{"formula": "MgZnSi₂N₄", "sg": "P2₁, monoclinic", "case": "neutral Mg_Zn defect, supercell size: 32 atoms, reference: pure elements", "xc": "MACE-MPA-0 (machine-learned potential)", "ΔE_f [eV]": -1.6}
{"formula": "ZrTiO₄ (zirconium titanate)", "sg": "P2/c, monoclinic", "xc": "rigid-ion Morse (force field)", "atomic volume [A^3/atom]": 13}
{"formula": "Ti₂WSi₃Ge₃", "sg": "C2, monoclinic", "xc": "LAK", "remark": "doubtful: it includes the strain energy of another functional's geometry", "formation enthalpy [eV per atom]": -0.2}
{"formula": "Sc₃GaAlN₅", "sg": "I4mm, tetragonal", "xc": "PET-OMat-S+D3(BJ) (machine-learned potential)", "atomic volume [A^3/atom]": 10}
{"formula": "Ga2AlN3", "sg": "Cm", "case": "neutral N vacancy (site 6 of 6), 36-atom cell", "xc": "DFT-r2SCAN", "mean outward displacement of first-shell atoms from the defect site [Å]": -0.039, "maximum host-atom displacement [Å]": 0.147}
{"formula": "InGaPSb", "sg": "P3m1, trigonal", "case": "Cd_In defect, 1/9 substitution", "xc": "DFT-PBEsol", "lattice parameter along the a axis [Å]": 4.161, "unit-cell parameter c [Å]": 7.123, "average of the 4 shortest interatomic distances from the doping site [Å]": 2.658, "relative change in volume per atom [%]": -1.040}
{"formula": "ScZnInO4", "sg": "Imma", "case": "Ga substituting for Sc, 1 in 4", "xc": "PBE0", "calculated width of the largest electronic gap close to E_F [eV]": 4.387, "calculated energy separation between the highest filled and lowest empty states [eV]": 4.387}
{"formula": "ZrSnSSe₃", "sg": "P3m1, trigonal", "case": "P_S defect, 1/4 substitution", "xc": "PET-OMAD-S+D3(BJ) (machine-learned potential)", "energy of substitution [eV]": 2.4}
{"formula": "B31 nickel monosilicide", "case": "Ge_Si defect, 25% Ge doping", "xc": "DFT-r2SCAN", "DOS within ~0.4 eV of E_F [states/eV per atom]": 0.276}
{"formula": "Na₂FeCdAs₂", "sg": "P4̄m2, tetragonal", "case": "(001) face, slab thickness = 7.2 Å", "xc": "DFT-PBEsol", "DOS within ~0.2 eV of E_F [states/eV per atom]": 0.727, "spin polarization P close to the Fermi level [%]": -72.06, "maximum atom-resolved spin moment [Bohr magnetons]": 2.950}
{"formula": "Al₂CO (aluminium monoxycarbide)", "sg": "P6̄m2, hexagonal", "case": "(112̄0) face, slab thickness = 5.2 Å", "xc": "HSE06@PBE", "calculated direct band gap [eV]": 3.376}
{"formula": "WMoSe₄", "sg": "P6̄m2, hexagonal", "case": "Sb_W defect, 1/4 substitution", "xc": "DFT-PBE", "remark": "doubtful: it includes the strain energy of another functional's geometry", "energy of substitution [eV]": 4.3}
{"formula": "SrCaCu₂Sb₂", "sg": "P3̄m1, trigonal", "case": "(112̄0) face, slab thickness = 6.8 Å", "xc": "DFT-PBE", "surface energy σ [J/m²]": 0.8}
{"formula": "LiInTe₂ (lithium indium ditelluride)", "sg": "P3m1, trigonal", "case": "(112̄0) face, slab thickness = 6.9 Å", "xc": "PBE+D3(BJ)", "VBM depth below vacuum [eV]": 5.3}
{"formula": "HfTaC₂", "sg": "R3̄m, rhombohedral", "case": "(112̄0) face, slab thickness = 9.6 Å", "xc": "DFT-r2SCAN", "DOS within ~0.2 eV of E_F [states/eV per atom]": 0.352}
{"formula": "LaYO₂I₂", "sg": "Imma, orthorhombic", "case": "two-dimensional (2D) nanosheet, N = 2 layers", "xc": "r2SCAN+D3(BJ)", "VBM depth below vacuum [eV]": 6.7}